Computed values

r²SCAN gives tetragonal AgAu₃La₂Si₄ (P-4m2) a 5d-projected electron count per La site in the occupied bands of 2.3, a mean energy of the filled lanthanum 5d states measured from the Fermi level of -2.85 eV, a 4f-projected electron count per La site in the occupied bands of 0.2, a mean energy of the filled lanthanum 4f states measured from the Fermi level of -1.96 eV, a 4d-projected electron count per Ag site in the occupied bands of 9.7 and a mean energy of the filled silver 4d states measured from the Fermi level of -5.46 eV. r²SCAN+rVV10 gives triclinic C₁₂H₂₁N₂NaS (P-1) a 2p-projected electron count per C site in the occupied bands of 2.9, a mean energy of the filled carbon 2p states measured from the valence band edge of -5.70 eV, a 2p-projected electron count per N site in the occupied bands of 3.2, a mean energy of the filled nitrogen 2p states measured from the valence band edge of -4.46 eV, a 1s-projected electron count per H site in the occupied bands of 0.7 and a mean energy of the filled hydrogen 1s states measured from the valence band edge of -6.04 eV. r²SCAN+rVV10 gives C36H36Fe2O2S2Sn (P1) a 3d-projected electron count per Fe site in the occupied bands of 6.7, a mean energy of the filled iron 3d states measured from the valence band edge of -0.65 eV, a 5s-projected electron count per Sn site in the occupied bands of 1.0, a mean energy of the filled tin 5s states measured from the valence band edge of -7.58 eV, a 5p-projected electron count per Sn site in the occupied bands of 1.6 and a mean energy of the filled tin 5p states measured from the valence band edge of -2.96 eV. r²SCAN predicts that YbAl2Si2 (P-3m1) has a 5d-projected electron count per Yb site in the occupied bands of 1.9, a mean energy of the filled ytterbium 5d states measured from the Fermi level of -3.86 eV, a 4f-projected electron count per Yb site in the occupied bands of 13.7, a mean energy of the filled ytterbium 4f states measured from the Fermi level of -0.27 eV, a 3p-projected electron count per Al site in the occupied bands of 1.9 and a mean energy of the filled aluminum 3p states measured from the Fermi level of -4.61 eV.